First-principles data

* bare ZrN(100), ordered monolayer of the carboxylic acid C19H38O2 (R-COOH → RCOO* + ½ H2, R = octadecyl), 3.82 molecules per nm², 2 per cell: rev-vdW-DF2 (remark: this kind of calculation missed its lab check) d_SAM (top uncoated-surface atom to top adsorbate atom, excl. H) 18.6 angstrom
* a-InGaO (In:Ga = 1:5), Ga atom (bonded to 4 O; 3.32 Å from the defect) at interstitial H (charge -1; as a hydroxyl; nearest metals Ga at 2.4 Å, Ga at 2.5 Å, Ga at 2.5 Å, Ga at 2.7 Å and Ga at 2.8 Å): r2SCAN (remark: such values missed their lab check; a learned potential made the glass; metals trap two of the electrons, and in HSE06 such forms are almost never as stable as charge +1; the sign means little, as η is near 1) NQCC C_Q for Ga-71 13.5 MHz, quadrupolar asymmetry parameter ηQ 0.92
* (NH2 + H)/AlN(10-10) at a coverage of one NH2 on each surface Al and one H on each surface N, reaction N-AlMeCl* + NH2 → N-AlCl(NH2)* + Me (ligand's substitution by a radical; following N-H* + AlMe2Cl → N-AlMeCl* + CH4; the grafted Al is bonded to one N and one NH2 of the surface), 0.93 nm² supercell: r²SCAN+rVV10 (remark: not checked against measurements) ΔE‡ relative to the adsorbed reactants 0.86 eV, saddle-point energy relative to the reactant asymptote 0.65 eV, reverse energy barrier from the product state before desorption 2.06 eV
* gas-phase addition MoO2(acac)2 + BCl3 → MoO(BCl2O)(acac)2Cl, acac: acetylacetonate: PBE0-D3(BJ)//ωB97X-D3(BJ) (remark: not checked against measurements) ΔHTS (298 K, singlet, step 1 of 2, vs. separated reactants) -11.8 kJ mol⁻¹
* β-Si3N4(0001) surface terminated with 6.0 OH and 6.0 NH per nm², band of the N-H stretch of hydrogen-bonded NH bonded to two Si (2 modes per cell) at the reacting site before the step O-H* + HfCl4 → O-HfCl3* + HCl, cell area 1.5 nm²: rev-vdW-DF2 (remark: not checked against measurements) IIR per cell (E ⊥ surface) 20 km/mol
* bilayer of GaSe-type GaInSe2 (Se-In-Ga-Se from the bottom) on ZrSe2 in AbC BccB stacking, stacking notation starts at the bottom, capitals mark anions, common in-plane lattice imposed on the layers: rev-vdW-DF2 (remark: not checked against measurements) computed band gap 0.59 eV
* a-GaZnO (Ga:Zn = 1:1), O atom (bonded to 1 Ga and 2 Zn; 3.90 Å from the defect) at interstitial H (charge -1; as H on metal; nearest metals Ga at 1.6 Å, Zn at 2.1 Å, Ga at 2.9 Å, Zn at 3.0 Å and Zn at 3.3 Å): LAK on r²SCAN geometries (remark: such values missed their lab check; a learned potential made the glass; usually not the lowest form at this charge) C_Q(¹⁷O) -3.84 MHz
* amorphous In-Zn oxide (In:Zn = 1:1), O atom (bonded to 1 In and 3 Zn; 3.23 Å from the defect) at an O vacancy with one H 4.6 Å away (charge -1; as H on metal; the missing O was bonded to 3 In and 1 Zn; the metals nearest to the vacant site are In at 1.7 Å, In at 2.3 Å, In at 2.5 Å, In at 2.5 Å and Zn at 3.5 Å): LAK on r²SCAN geometries (remark: such values missed their lab check; a learned potential made the glass; it may ionize in a larger cell; metals trap two of the electrons, and in HSE06 such forms are almost never as stable as charge +1) C_Q(¹⁷O) 2.97 MHz
* a free-standing (0001) film of 6 cation layers cut from wurtzite (P63mc) ZnO, 2×2 cell, with 1 × (Cl⁻ added on the positive face and H⁺ added on the negative face) per 36 Å² cell: r²SCAN+rVV10 (remark: not checked against measurements) film-center polar displacement along the bulk polar direction divided by the bulk polar displacement 76 %, in-plane polar displacement of cations relative to anions at the film centre (magnitude) 0.001 angstrom, cation off-centring towards the positive face, measured relative to the anions at the film centre 0.472 angstrom
* a-GaZnO (Ga:Zn = 1:2), Ga atom (bonded to 4 O at 1.80 to 1.88 Å) (the 3rd highest in coupling of 3 such), defect-free, melt-quenched sample 4: r²SCAN with semicore states (remark: such values missed their lab check; a learned potential made the glass) NQCC C_Q for Ga-71 -12.2 MHz
* hexagonal GaN, (Ca_Ga–Mg_Ga) defect complex, charge -1, spin 1/2, about Cs symmetry, nucleus: N with 4 Ga at 1.93 to 1.97 Å, 2.9 Å from the atom with the most spin, mean of 2 alike: r²SCAN on HSE06 geometries (remark: in a test radical the isotropic part was over 25% off the all-electron value) ¹⁴N isotropic hyperfine coupling constant 4.95 MHz, dipolar hyperfine coupling T of ¹⁴N (A∥ = A_iso + 2T) 3.07 MHz
* tetragonal BaTiO3 (space group P4mm), Sr on Ba's site, with the pure elements as reservoirs: r²SCAN with HSE06 band edges (remark: the perfect host is probably unstable at 0 K; not checked against measurements) formation energy with the Fermi level at midgap -0.13 eV, energetically most favorable charge state, Fermi level halfway between VBM and CBM 0.00 e
* Si vacancy near the Si4O5N2/Si(001) interface, 0.6 Å deep in the Si from interface 2, site with 2 O and 2 Si bonds: HSE06 (remark: one site in one model; a metastable level; a nearby site is lower; a lower state of another sort isn't counted; the defect moves or rebonds away from this site; includes a wider rearrangement of the stack; its rebonding leaves an atom further out short of a bond; this method missed its lab check; includes rebonding) charge transition level above the Si VBM for -1 → 0, at the fixed geometry of the initial charge state 0.17 eV, lattice relaxation energy following the vertical -1 → 0 transition 0.93 eV, ΔQ (0/-1) 20.6 amu^½ Å
* α-cristobalite SiO2(101) with 4.9 single silanols per nm², C atom (in a molecule with no bond to the surface; bonded to 3 H and Si) of intact adsorbed SiMe(OMe)3, coverage 0.61 per nm²: r²SCAN on r²SCAN+rVV10 geometries ground-state QTAIM charge of C -0.83 e, final-state partial charge on C from Bader analysis, including the charge of the core hole -1.40 e, Bader electrons gained by the adsorbate upon core-hole creation (overestimates the charge transfer) 0.05
* the transition state in the aqueous cleavage of the Si-Ge bond of Si(GeH3)(OH)2-GeH3 (a cluster model of SiGe) by HF, no further explicit waters, etchant at 1 mol/L, direct path with no adduct; at this point: Si-F forms, Si-Ge breaks and H transfer: B3LYP-D4/C-PCM internuclear distance of the scissile Si–Ge bond to the leaving group 2.722 angstrom, magnitude of the imaginary wavenumber 1043 cm-1, forming Si–F bond distance 2.408 angstrom, angle of the bond being formed to the leaving-group bond 74 deg
* zircon-type HfSiO4, W_Hf center: DD-RSH-CAM (remark: spin-orbit coupling matters here, and is left out; less sure for a partly filled d or f shell) (-1/-4) defect level above the top of the valence band 7.83 eV, (-1/-4) defect level below the bottom of the conduction band 1.06 eV